{"formula": "amorphous Al₂O₃ on an amorphous InGaZnO₄ substrate", "case": "added N atom (bonded to 1 Ga at 1.87 Å, 1 Al at 1.98 Å and 2 In at 2.09 to 2.20 Å; 0.6 Å into the amorphous InGaZnO4 from the interface) at an O vacancy with 2 N in place of 2 O beside it (charge +2; 0.8 Å into the amorphous InGaZnO4 from the interface) in a stack", "xc": "r²SCAN ΔSCF on HSE06 geometries", "remark": "atoms' shifts narrowly missed their lab check; one small model of the interface; includes a wider rearrangement of the stack", "core-level N 1s binding energy (from the valence band maximum of amorphous InGaZnO4, calibrated to one measured line) [eV]": 394.41}
{"formula": "hydroxyl-covered monoclinic HfO₂(001) with a bridging OH density of 7.6 × 10¹⁴ cm⁻²", "case": "N atom (bonded to H and 2 C, and to Hf of the surface) of intact adsorbed HNMe2, coverage 0.95 per nm²", "xc": "HSE06 ΔSCF on r²SCAN+rVV10 geometries", "remark": "its lab check passed, but had no case like this", "core-level N 1s binding energy (from the vacuum level of the adsorbate-free surface, calibrated to one measured line) [eV]": 405.00}
{"formula": "TiN(111) slab capped by a complete layer of NH in place of the next N plane", "case": "surface N atom (bonded to 3 Ti; accepting an H bond from N; 0.1 Å below the adsorbate-free surface's top heavy atom) beside reacted NH2 (turned into NH3 (with H from the slab, with no bond to the surface)), coverage 1.08 per nm²", "xc": "RPBE ΔSCF on r²SCAN+rVV10 geometries", "remark": "its lab check passed, but had no case like this; an idealized termination; other products may be lower", "core-level N 1s binding energy (from the Fermi level, calibrated to one measured line) [eV]": 395.65, "core-level N 1s binding-energy shift (relative to the substrate's own line) [eV]": -1.56}
{"formula": "bare β-Si3N4(0001)", "case": "surface N atom (bonded to 2 Si, and to C of the adsorbate; 0.3 Å below the adsorbate-free surface's top heavy atom; one of 2 alike) beside intact adsorbed CoCp(CO)2, coverage 0.67 per nm²", "xc": "PBEsol ΔSCF on r²SCAN+rVV10 geometries", "remark": "its lab check passed, but had no case like this; the surface is metastable, as it has a lower form", "core-level N 1s binding energy (from the vacuum level of the adsorbate-free surface, calibrated to one measured line) [eV]": 404.03, "core-level N 1s binding-energy shift (relative to the substrate's own line) [eV]": 1.22}
{"formula": "bare monoclinic ZrO2(-111)", "case": "N atom (bonded to 2 C and Zr; one of 2 alike) of intact adsorbed Zr(NMe2)4, coverage 0.75 per nm²", "xc": "PBEsol ΔSCF on r²SCAN+rVV10 geometries", "remark": "its lab check passed, but had no case like this; at best metastable, as a reacted form is lower", "core-level N 1s binding energy (from the vacuum level of the adsorbate-free surface, calibrated to one measured line) [eV]": 402.51}
{"formula": "α-Al₂O₃(0001) with mixed termination after chlorination, 5.1 terminal Cl and 5.1 bridging OH per square nanometre", "case": "N atom (in C6H18N3Zr; bonded to 2 C and Zr, and to Al of the surface) of the adsorbed product of the step O-H* + Zr(NMe2)4 → O-Zr(NMe2)3* + HNMe2, coverage 0.73 per nm²", "xc": "PBEsol ΔSCF on r²SCAN+rVV10 geometries", "remark": "its lab check passed, but had no case like this; the product may have lower forms", "core-level N 1s binding energy (from the vacuum level of the adsorbate-free surface, calibrated to one measured line) [eV]": 405.82}
{"formula": "pristine W(110)", "case": "N atom (bonded to 2 C and Hf; one of 2 alike) of intact adsorbed HfCp(NMe2)3, coverage 0.88 per nm²", "xc": "RPBE ΔSCF on r²SCAN+rVV10 geometries", "remark": "its lab check passed, but had no case like this; partly dissociated, with a bond stretched by over 18%", "core-level N 1s binding energy (from the Fermi level, calibrated to one measured line) [eV]": 397.79}
{"formula": "pristine Pt(111)", "case": "N atom (in C6H18N3Si; bonded to 2 C and Si) of reacted SiH(NMe2)3 (split into C6H18N3Si (on Pt) and H (on Pt)), coverage 0.94 per nm²", "xc": "r²SCAN ΔSCF on r²SCAN+rVV10 geometries", "remark": "its lab check passed, but had no case like this; other products may be lower; the hole is probably overscreened in this small cell", "core-level N 1s binding energy (from the Fermi level, calibrated to one measured line) [eV]": 398.40}